According to vdW-DF-cx, RuCoP2 (P21/m) has a D(E) averaged from about 0.4 eV below to about 0.4 eV above E_F of 0.467 states/eV per atom. According to HSE06, Zn3CuSc3Si2 (P31m) has a D(E) averaged from about 0.4 eV below to about 0.4 eV above E_F of 0.225 states/eV per atom. At the rMS-RPBEl level, Ru2Ag3LiO6 (C2/m) shows a D(E) averaged from about 0.4 eV below to about 0.4 eV above E_F of 0.256 states/eV per atom, a spin polarization around the Fermi energy of -84.54 % and a largest atomic spin magnetic moment of 1.485 μB. According to r2SCAN, Sr2PdLiAs2 (Amm2) has a D(E) averaged from about 0.4 eV below to about 0.4 eV above E_F of 0.469 states/eV per atom. At the PBEsol level, W substituting for In in rock-salt InAs (Fm-3m) (1 in 16) shows a D(E) averaged from about 0.4 eV below to about 0.4 eV above E_F of 0.440 states/eV per atom. According to HSE06, a Ga-on-Si substitution in Sr5Ge2Si (I4/mcm) (site fraction 1/4) has a D(E) averaged from about 0.4 eV below to about 0.4 eV above E_F of 0.482 states/eV per atom. According to LDA, a N-on-O substitution in a sheet of tin monoxide (x_N = 5.56%) has a D(E) averaged from about 0.4 eV below to about 0.4 eV above E_F of 0.158 states/eV per atom. At the HSE06 level, a Si-on-As substitution (4-fold site) in Rh4MgCa2As3 (P-4m2) (site fraction 1/12) shows a D(E) averaged from about 0.4 eV below to about 0.4 eV above E_F of 0.290 states/eV per atom. At the LDA level, an Ir-on-vanadium substitution in D022 Pt3V (x_Ir = 20%) shows a D(E) averaged from about 0.4 eV below to about 0.4 eV above E_F of 0.956 states/eV per atom, a spin polarization around the Fermi energy of 2.81 %, a net spin magnetization integrated over the cell of 0.347 μB and a largest atomic spin magnetic moment of 0.106 μB. According to SCAN+rVV10, a P-on-Si substitution (site 1 of 2) in Sn3Ge2Si (Pmm2) (site fraction 1/4) has a D(E) averaged from about 0.4 eV below to about 0.4 eV above E_F of 0.131 states/eV per atom. At the HSE06+D3(BJ) level, an As-on-S substitution (next to 3 Ta) in TaHfS2Te2 (P3m1) (site fraction 1/8) shows a D(E) averaged from about 0.4 eV below to about 0.4 eV above E_F of 0.348 states/eV per atom. At the TM level, Ni3Ir3Zr2 (Pmmm) shows a D(E) averaged from about 0.4 eV below to about 0.4 eV above E_F of 0.781 states/eV per atom. At the HISS level, a neutral Al-on-Ni antisite in Al4NiCoIr2 (P4/mmm) (32-atom supercell) shows a D(E) averaged from about 0.4 eV below to about 0.4 eV above E_F of 0.199 states/eV per atom, a spin polarization around the Fermi energy of 30.26 %, a net spin magnetization integrated over the cell of 4.157 μB and a largest atomic spin magnetic moment of 1.514 μB. According to PBEsol, Ge substituting for Al (8-fold site) in Y3Ru2Al9 (Immm) (1 in 18) has a D(E) averaged from about 0.4 eV below to about 0.4 eV above E_F of 0.397 states/eV per atom. According to r2SCAN, a neutral Ca vacancy (site 3 of 3) in Mg2Ca6Ba (P4/mmm) (36-atom supercell) has a D(E) averaged from about 0.4 eV below to about 0.4 eV above E_F of 1.114 states/eV per atom. According to HSE12s, a neutral O interstitial in Pd5Au2Sb (C2/m) (32-atom cell) has a D(E) averaged from about 0.4 eV below to about 0.4 eV above E_F of 0.291 states/eV per atom.